Calculated properties

a mean-field microkinetic model on r2SCAN+rVV10//rev-vdW-DF2 (worse than guessing on published processes) predicts that thermal ALD of Ru on Ru(0001) from Ru3(CO)12, then chd (doses: 10 Pa for 2 s then 100 Pa for 10 s, with 5 s purges, chd: 1,3-cyclohexadiene) (remark: this model missed its lab check; the model has no sink for the precursor's carbon, so any that stays limits growth; no growth of Ru; that may be false, as this functional puts deposition too far uphill) has a net Ru growth per cycle (100 °C) of 0.15 atoms/nm².
PBE0-D3(BJ) on r2SCAN+rVV10 geometries gives one N2 molecule in Al₂O₃ in the amorphous state (lowest-energy site in one cell, centered 2.38 Å from the nearest atom of the pristine glass, shortest contact N–Al 2.24 Å) (remark: not checked against measurements; a learned potential made the glass; for the intact gas, which may also react with the glass) a solution energy (from the free gas, negative if bound) of 0.61 eV.
r2SCAN predicts that an O atom (bonded to 2 In and 2 Zn; 2.53 Å from the defect) at an O vacancy holding one H (charge -1; as H on metal; the missing O was bonded to 3 In and 1 Zn; nearest metals In at 1.7 Å, Zn at 2.0 Å, Zn at 2.2 Å, Zn at 2.7 Å and Zn at 3.0 Å) in amorphous In-Zn oxide (In:Zn = 1:3) (remark: not checked against measurements; a learned potential made the glass; it may ionize in a larger cell; metals trap two of the electrons, and in HSE06 such forms are almost never as stable as charge +1; without the cell's charged background, about 0.2 eV higher per unit of positive charge; with the core hole its sign may differ) has an initial-state O 1s binding-energy shift (relative to its element's mean in the defect-free film) of 0.03 eV and an initial-state O 1s binding-energy shift (relative to the same atom without the defect) of -0.42 eV.
r2SCAN predicts that a Zn atom (bonded to 4 O; 3.82 Å from the defect) at interstitial H (charge -1; as H on metal; nearest metals In at 1.8 Å, Zn at 1.9 Å, Zn at 2.1 Å, Zn at 2.3 Å and In at 3.2 Å) in a-InGaZnO₄ (cooling rate 3 K/ps) (remark: not checked against measurements; a learned potential made the glass; usually not the lowest form at this charge; includes a lasting rearrangement of the glass; without the cell's charged background, about 0.2 eV higher per unit of positive charge; with the core hole its sign may differ) has an initial-state Zn 1s binding-energy shift (relative to its element's mean in the defect-free film) of 0.28 eV and an initial-state Zn 1s binding-energy shift (relative to the same atom without the defect) of 0.09 eV.
rev-vdW-DF2 gives an ordered monolayer of the thiol C12H26S (R-SH → RS* + H*, R = dodecyl, H* on a surface anion) on bare m-HfO₂(001) surface (3.79 molecules/nm², 1 per cell) a number of gauche bonds in the tails of 0 per cell, a mean number of bonds to the surface of 2 per molecule and a mean bond length from the molecule's S to the surface's Hf of 2.79 Å.
r2SCAN+rVV10 predicts that the reaction SiH2Cl2(g) → SiHCl2* + H* (dissociative adsorption) at the two atoms of one dimer (bare Si and bare Si) on 2×1-reconstructed Si(001), otherwise H-terminated (2.36 nm² surface cell) (remark: this method missed its lab check on barriers) has an activation barrier (from the adsorbed state) of 0.11 eV, a transition-state energy (relative to the separated reactants) of -0.23 eV, a reverse barrier of 2.25 eV and an overall barrier (largest rise from any state to a later one) of 0.11 eV.
PBEsol on HSE06 geometries gives the complex formed by substitutional germanium on the silicon site and substitutional nitrogen on the oxygen site (Ge_{Si}–N_{O}) in low quartz (SiO₂) (charge +1, spin 1, about C1 symmetry, nucleus: Si with 3 O at 1.58 Å and 1 N at 1.81 Å, 1.81 Å from the atom with the most spin) a net spin on the atom (in its Voronoi cell) of -0.006 electrons.
r2SCAN-D4/SMD//B3LYP-D4 predicts that the aqueous cleavage of the Al-O bond of [Al(OH)3-OSi(OH)3]⁻ (a cluster model of a silicate of Al) by HF with H3O⁺ (3 further explicit waters, etchant at 1 mol/L, its parts already together, a path on which the metal first binds the new group) (remark: this method missed its lab check; the change with temperature is unreliable; the metal has fewer neighbors than in many solids, so may react far more easily than its film; the metal may hold too few waters; ωB97M-V's barriers on metals are below measured ones; forms with a further bridge, which can be much lower, were left out) has a log10 of the Eyring rate per bond in s⁻¹ (80 °C, 1 mol/L of preassociated etchant) of 6.5.
RPBE//r2SCAN+rVV10 predicts that the reaction Ru(EtCp)(dmpd) → Ru(EtCp)* + dmpd* (Ru(EtCp)(dmpd) = (2,4-dimethylpentadienyl)(ethylcyclopentadienyl)ruthenium) on bare Mo(110) (1.12 nm² cell) (remark: r2SCAN+rVV10 missed its lab check on barriers; a higher saddle may lie on the way) has a transition-state energy (relative to the separated reactants) of 0.16 eV and a largest barrier from a minimum on the path itself of 0.77 eV.
rev-vdW-DF2 gives SiH₂Br₂* on W(110) (remark: this method missed its lab check on binding energies; some starts fell apart, so it may be short-lived) a harmonic free energy of adsorption at 10 Pa (200 °C) of -1.61 eV, a harmonic free energy of adsorption at 10 Pa (300 °C) of -1.35 eV and a harmonic free energy of adsorption at 10 Pa (400 °C) of -1.09 eV.
r2SCAN+rVV10 gives Sr (single atom) / free-standing pristine 1L 1T-SnS₂ (where the adatom comes to rest) (remark: this method missed its lab check) a distance from the sheet's mid-plane of 3.10 Å.
ωB97M-V//ωB97X-D3(BJ) predicts that the neutral loss of H from rearranged gaseous MoH₂Cl₂⁺ yielding the fragment ion MoHCl₂⁺ (remark: not checked against measurements; a ground state's spin is unsure) has a dissociation energy at 0 K of 2.59 eV.
PBEsol gives perovskite-phase SrTiO₃ with Hf occupying 4 of the Ti sites in 8 formula units (single SQS, fully relaxed, space group Cc, pseudocubic a ≤ b ≤ c) (remark: the same calculation in PBEsol on the r2SCAN+rVV10 structure missed its lab check) an optical permittivity along a of 5.11, an optical permittivity along b of 5.07 and an optical permittivity along c of 5.07.
RPBE predicts that S substituting for Sc at the coincidence interface of Al3Sc(111) with Ru(0001) (one solute atom per 0.87 nm², matched at 3:13 surface cells, rotated by 16.1°, Ru strained by 2.7% and 2.7%) (remark: the same calculation in r2SCAN missed its lab check; an idealized interface, with no sites tried inside the Ru; the conductor would break within itself first) has a Rice-Wang change in the work of separation per solute atom (negative if embrittling) (solute on the Ru fracture surface) of -1.42 eV.
ωB97X-D3(BJ) gives gaseous HfCl4(OH2)⁻ (doublet, anion of: aquatetrachlorohafnium) a largest Cl-Hf-O angle of 157 degrees.
r2SCAN predicts that the complex formed by substitutional nitrogen on the oxygen site and a vacant lanthanum site (N_{O}–Va_{La}) in hexagonal La₂O₃ (+2 charge state, on the oxygen site with 4 lanthanum neighbors between 2.37 and 2.45 Å) (remark: such values missed their lab check, which had only other elements) has an initial-state La 3d binding-energy shift from the perfect crystal (one atom 4.7 Å from the defect's centre) of 0.32 eV.